Relaxed structures from a DFT study of Se on As's site next to Zn on Ga's site in GaAs (F-43m)

They can include metastable forms, forms that only their symmetry keeps from distorting, and reference structures, such as a clean host or a free molecule. Many lattices were held, and may come from another functional. Learned potentials proposed many of the starting structures, and made any amorphous part.

A supercell with the defect (107 As, 107 Ga, 1 Se and 1 Zn atoms), relaxed in r2SCAN:
216
Lattice="0 0 -17.0037 17.0042 0 0 0 -17.0043 0" pbc="T T T"
Ga 11.343 -17.002 -17.001
Zn 16.952 -16.952 -16.951
Ga 2.82 -14.164 -16.973
Ga 5.672 -11.333 -17.001
Ga 17.002 -11.343 -17.001
Ga 2.835 -8.508 -17.001
Ga 5.675 -5.675 -16.997
Ga 11.333 -5.672 -17.001
Ga 2.884 -2.884 -16.965
Ga 8.508 -2.835 -17.001
Ga 14.164 -2.82 -16.973
As 1.421 -15.593 -15.595
As 7.084 -15.586 -15.586
As 12.763 -15.589 -15.588
As 9.92 -12.754 -15.587
As 15.589 -12.763 -15.588
As 4.258 -12.745 -15.586
As 1.416 -9.921 -15.586
As 7.087 -9.917 -15.586
As 12.754 -9.921 -15.587
As 4.25 -7.086 -15.586
As 9.917 -7.087 -15.586
As 15.586 -7.084 -15.586
As 7.086 -4.25 -15.586
As 12.745 -4.258 -15.586
As 1.401 -4.245 -15.583
As 4.245 -1.401 -15.583
As 9.921 -1.416 -15.586
As 15.593 -1.421 -15.595
Ga 2.818 -16.973 -14.164
Ga 0.024 -14.181 -14.18
Ga 5.667 -14.168 -14.167
Ga 11.344 -14.176 -14.175
Ga 2.835 -11.337 -14.166
Ga 8.505 -11.338 -14.169
Ga 14.176 -11.344 -14.175
Ga 0.001 -8.504 -14.17
Ga 5.669 -8.503 -14.168
Ga 11.338 -8.505 -14.169
Ga 2.835 -5.665 -14.172
Ga 8.503 -5.669 -14.168
Ga 14.168 -5.667 -14.167
Ga 5.665 -2.835 -14.172
Ga 11.337 -2.835 -14.166
Ga 16.973 -2.819 -14.165
Ga 8.504 0 -14.17
Ga 14.181 -0.024 -14.18
As 9.92 -15.587 -12.754
As 15.589 -15.589 -12.764
As 1.416 -12.75 -12.75
As 7.086 -12.752 -12.752
As 12.755 -12.755 -12.755
As 4.252 -9.918 -12.752
As 9.92 -9.92 -12.753
As 15.587 -9.92 -12.754
As 1.416 -7.083 -12.755
As 7.085 -7.085 -12.752
As 12.752 -7.086 -12.752
As 9.918 -4.252 -12.752
As 4.249 -4.249 -12.753
As 1.415 -1.415 -12.757
As 7.083 -1.416 -12.755
As 12.75 -1.416 -12.75
As 4.258 -15.586 -12.746
As 15.586 -4.258 -12.746
Ga 5.672 -17.002 -11.332
Ga 17.001 -17.001 -11.343
Ga 2.835 -14.167 -11.337
Ga 8.504 -14.17 -11.337
Ga 14.176 -14.176 -11.343
Ga 0.002 -11.335 -11.335
Ga 5.669 -11.336 -11.335
Ga 11.339 -11.339 -11.338
Ga 2.835 -8.501 -11.337
Ga 8.503 -8.503 -11.336
Ga 14.17 -8.504 -11.337
Ga 5.668 -5.668 -11.337
Ga 11.336 -5.669 -11.335
Ga 17.002 -5.672 -11.332
Ga 2.828 -2.828 -11.34
Ga 8.501 -2.835 -11.337
Ga 14.167 -2.835 -11.337
Ga 11.335 -0.002 -11.335
As 1.416 -15.586 -9.922
As 7.087 -15.586 -9.918
As 12.754 -15.587 -9.921
As 4.251 -12.752 -9.918
As 9.92 -12.753 -9.92
As 15.587 -12.754 -9.921
As 1.417 -9.917 -9.918
As 7.085 -9.919 -9.919
As 12.753 -9.92 -9.92
As 4.251 -7.084 -9.919
As 9.919 -7.085 -9.919
As 15.586 -7.087 -9.918
As 1.417 -4.251 -9.921
As 7.084 -4.251 -9.919
As 12.752 -4.251 -9.918
As 4.251 -1.417 -9.921
As 9.917 -1.417 -9.918
As 15.586 -1.416 -9.922
Ga 2.834 -17.001 -8.508
Ga 0 -14.17 -8.504
Ga 5.669 -14.168 -8.503
Ga 11.337 -14.17 -8.504
Ga 2.835 -11.337 -8.501
Ga 8.503 -11.336 -8.503
Ga 14.17 -11.338 -8.504
Ga -0.002 -8.502 -8.502
Ga 5.668 -8.502 -8.502
Ga 11.336 -8.503 -8.503
Ga 2.832 -5.667 -8.505
Ga 8.502 -5.668 -8.502
Ga 14.168 -5.669 -8.503
Ga 5.668 -2.833 -8.505
Ga 11.337 -2.835 -8.501
Ga 17.001 -2.834 -8.508
Ga 8.502 0.002 -8.502
Ga 14.17 0 -8.504
As 4.25 -15.587 -7.086
As 9.917 -15.586 -7.087
As 15.585 -15.586 -7.085
As 1.416 -12.754 -7.083
As 7.085 -12.752 -7.085
As 12.752 -12.752 -7.087
As 4.251 -9.919 -7.084
As 9.919 -9.919 -7.085
As 15.586 -9.917 -7.088
As 1.418 -7.085 -7.086
As 7.085 -7.085 -7.085
As 12.752 -7.085 -7.085
As 4.252 -4.252 -7.087
As 9.919 -4.251 -7.084
As 15.586 -4.25 -7.086
As 1.416 -1.416 -7.091
As 7.086 -1.418 -7.086
As 12.754 -1.416 -7.084
Ga 5.675 -16.998 -5.675
Ga 11.332 -17.002 -5.672
Ga 2.835 -14.172 -5.665
Ga 8.503 -14.168 -5.669
Ga 14.168 -14.168 -5.667
Ga 5.668 -11.337 -5.667
Ga 11.336 -11.336 -5.668
Ga 17.002 -11.332 -5.672
Ga 2.833 -8.504 -5.667
Ga 8.503 -8.503 -5.668
Ga 14.168 -8.503 -5.669
Ga 5.669 -5.669 -5.668
Ga 11.337 -5.668 -5.667
Ga 16.998 -5.675 -5.675
Ga 2.833 -2.833 -5.682
Ga 8.505 -2.833 -5.667
Ga 14.172 -2.835 -5.665
Ga 0.001 -0.001 -5.676
As 7.086 -15.587 -4.25
As 12.745 -15.586 -4.259
As 9.918 -12.752 -4.251
As 15.586 -12.745 -4.259
As 1.417 -9.92 -4.251
As 7.085 -9.919 -4.251
As 12.752 -9.918 -4.252
As 4.253 -7.087 -4.252
As 9.919 -7.085 -4.251
As 15.586 -7.086 -4.25
As 1.428 -4.26 -4.26
As 7.087 -4.253 -4.252
As 4.259 -1.428 -4.26
As 9.92 -1.417 -4.251
As 1.4 -15.582 -4.246
As 4.249 -12.753 -4.249
As 12.753 -4.249 -4.249
As 15.582 -1.4 -4.246
Ga 2.884 -16.964 -2.886
Ga 16.964 -2.884 -2.886
Ga 8.508 -17.002 -2.834
Ga 14.164 -16.973 -2.819
Ga 5.665 -14.172 -2.835
Ga 11.338 -14.167 -2.834
Ga 16.973 -14.164 -2.819
Ga 2.829 -11.34 -2.829
Ga 8.501 -11.337 -2.834
Ga 14.167 -11.337 -2.834
Ga 5.668 -8.505 -2.832
Ga 11.338 -8.501 -2.834
Ga 17.001 -8.508 -2.834
Ga 2.833 -5.682 -2.832
Ga 8.505 -5.668 -2.832
Ga 14.172 -5.665 -2.835
Ga 5.682 -2.833 -2.833
Ga 11.34 -2.829 -2.828
As 4.245 -15.583 -1.402
As 9.921 -15.587 -1.416
As 15.594 -15.594 -1.421
As 1.415 -12.756 -1.416
As 7.083 -12.755 -1.417
As 12.751 -12.751 -1.416
As 4.251 -9.92 -1.417
As 9.918 -9.918 -1.417
As 15.587 -9.921 -1.416
As 1.416 -7.091 -1.416
As 7.086 -7.086 -1.418
As 12.755 -7.083 -1.416
As 4.26 -4.26 -1.428
As 9.92 -4.251 -1.417
As 15.583 -4.245 -1.401
Se 1.435 -1.435 -1.435
As 7.091 -1.416 -1.416
As 12.756 -1.415 -1.416
Ga 8.504 -14.171 0
Ga 14.181 -14.181 -0.023
Ga 11.336 -11.336 -0.001
Ga 8.503 -8.503 0.002
Ga 14.171 -8.504 0
Ga 0.002 -5.675 -0.002
Ga 5.675 -0.002 -0.002
